DFT results

perovskite-structured NaTaO₃, +2% biaxially strained (001) film, Amm2 structure; LDA (remark: not checked against measurements; its symmetry isn't settled); deformation energy vs. the unstressed lattice 44.6 meV per formula unit; mean in-plane stress (positive for tension) 5.7 GPa
perovskite-structured KTaO₃, (110) film at +2% biaxial strain, space group Cmm2; r2SCAN+rVV10 (remark: not checked against measurements); deformation energy vs. the unstressed lattice 53.7 meV per formula unit; mean in-plane stress (positive for tension) 6.2 GPa
Ca-alloyed SrTiO₃ perovskite with 4 Ca on the Sr sublattice per 8 formula units, (111) epilayer at +2% biaxial strain, single SQS cell of P1 symmetry; PBEsol (remark: not checked against measurements; the perovskite cell's tilts and polarity may come from its cation order); deformation energy vs. the unstressed lattice 50.1 meV per formula unit
RP-phase Ba₄Zr₃O₁₀, (001)-oriented film, biaxial strain +2%, space group Cmce (No. 64); LDA (remark: not checked against measurements; its symmetry isn't settled); deformation energy vs. the unstressed lattice 192.0 meV per formula unit; mean in-plane stress (positive for tension) 5.7 GPa
perovskite PbTiO3, (110) film at 0% biaxial strain, space group P1; r2SCAN+rVV10 (remark: not checked against measurements); deformation energy vs. the unstressed lattice 24.9 meV per formula unit; mean in-plane stress (positive for tension) 2.2 GPa